First-principles data

formula, space group, functional, result
VNb3Ti, P2_1/m, DFT (r2SCAN), mean Bader basin volume (Ti) 12.4 Å³; mean Bader basin volume (Nb) 19.3 Å³; mean Bader basin volume (V) 15.3 Å³
Sn2PdLa, P2_1/m, DFT (r2SCAN), mean Bader basin volume (La) 24.4 Å³; mean Bader basin volume (Pd) 22.9 Å³; mean Bader basin volume (Sn) 27.1 Å³
Ru4PrB4, I4_1/acd, DFT (r2SCAN), mean Bader basin volume (Pr) 16.5 Å³; mean Bader basin volume (Ru) 14.6 Å³; mean Bader basin volume (B) 8.1 Å³
AgCuY2, Amm2, DFT (r2SCAN), mean Bader basin volume (Y) 17.9 Å³; mean Bader basin volume (Cu) 26.8 Å³; mean Bader basin volume (Ag) 30.1 Å³
SnHF3, P2_1/c, r2SCAN+rVV10, mean Bader basin volume (Sn) 22.9 Å³; mean Bader basin volume (H) 0.9 Å³; mean Bader basin volume (F) 15.2 Å³
K4RbAt5, Immm, r2SCAN+rVV10, mean Bader basin volume (Rb) 30.3 Å³; mean Bader basin volume (K) 23.7 Å³; mean Bader basin volume (At) 69.8 Å³
β-gallium mononitride, -, DFT (r2SCAN), mean Bader basin volume (Ga) 9.3 Å³; mean Bader basin volume (N) 13.5 Å³
Pd6PtZn, P4/mmm, DFT (r2SCAN), mean Bader basin volume (Pd) 15.0 Å³; mean Bader basin volume (Pt) 16.8 Å³; mean Bader basin volume (Zn) 11.2 Å³
Pt3Co3Fe2, Pmmm, DFT (r2SCAN), mean Bader basin volume (Fe) 10.0 Å³; mean Bader basin volume (Co) 10.7 Å³; mean Bader basin volume (Pt) 17.5 Å³
KCN4HO5, Cc, DFT (r2SCAN), mean Bader basin volume (K) 19.7 Å³; mean Bader basin volume (C) 4.4 Å³; mean Bader basin volume (N) 9.8 Å³; mean Bader basin volume (H) 2.3 Å³; mean Bader basin volume (O) 15.9 Å³
BaZrN2, P4/nmm, DFT (r2SCAN), mean Bader basin volume (Ba) 25.8 Å³; mean Bader basin volume (Zr) 11.9 Å³; mean Bader basin volume (N) 17.7 Å³
Ag2TeS, C2, DFT (r2SCAN), mean Bader basin volume (Ag) 20.1 Å³; mean Bader basin volume (Te) 30.2 Å³; mean Bader basin volume (S) 23.0 Å³
Al3ZnY3Si2, P-62m, DFT (r2SCAN), mean Bader basin volume (Y) 15.8 Å³; mean Bader basin volume (Zn) 21.9 Å³; mean Bader basin volume (Al) 15.7 Å³; mean Bader basin volume (Si) 29.7 Å³
GdMn2O5, Pbam, r2SCAN+U, mean Bader basin volume (Gd) 13.9 Å³; mean Bader basin volume (Mn) 7.8 Å³; mean Bader basin volume (O) 12.0 Å³
Ba7Bi2AsO2, I4/mmm, r2SCAN+rVV10, mean Bader basin volume (Ba) 29.1 Å³; mean Bader basin volume (Bi) 60.1 Å³; mean Bader basin volume (As) 47.5 Å³; mean Bader basin volume (O) 15.9 Å³
Au2RhSr6, P2_1/c, DFT (r2SCAN), mean Bader basin volume (Sr) 29.6 Å³; mean Bader basin volume (Rh) 46.7 Å³; mean Bader basin volume (Au) 54.5 Å³
AlGa2Ni9, P4/mmm, DFT (r2SCAN), mean Bader basin volume (Ni) 11.7 Å³; mean Bader basin volume (Ga) 10.9 Å³; mean Bader basin volume (Al) 5.0 Å³
Pd3SrSb2, C2/m, DFT (r2SCAN), mean Bader basin volume (Sr) 18.8 Å³; mean Bader basin volume (Pd) 20.7 Å³; mean Bader basin volume (Sb) 24.3 Å³
PtRu3Y2, R-3m, DFT (r2SCAN), mean Bader basin volume (Y) 14.3 Å³; mean Bader basin volume (Ru) 18.9 Å³; mean Bader basin volume (Pt) 21.9 Å³
Sr2Zn3Ga4Sn, P-4m2, DFT (r2SCAN), mean Bader basin volume (Sr) 19.4 Å³; mean Bader basin volume (Zn) 19.3 Å³; mean Bader basin volume (Ga) 22.2 Å³; mean Bader basin volume (Sn) 26.9 Å³
HfZr2As2, P4/mbm, DFT (r2SCAN), mean Bader basin volume (Hf) 19.0 Å³; mean Bader basin volume (Zr) 15.5 Å³; mean Bader basin volume (As) 22.9 Å³
LiVO(PO4), Pnma, r2SCAN+U, mean Bader basin volume (Li) 3.0 Å³; mean Bader basin volume (V) 7.1 Å³; mean Bader basin volume (P) 2.7 Å³; mean Bader basin volume (O) 14.2 Å³
C12H16AuS8, P1, r2SCAN+rVV10, mean Bader basin volume (Au) 23.7 Å³; mean Bader basin volume (C) 9.2 Å³; mean Bader basin volume (H) 6.4 Å³; mean Bader basin volume (S) 24.7 Å³
silver metaniobate (AgNbO3), R3c, DFT (r2SCAN), mean Bader basin volume (Ag) 16.6 Å³; mean Bader basin volume (Nb) 9.0 Å³; mean Bader basin volume (O) 11.9 Å³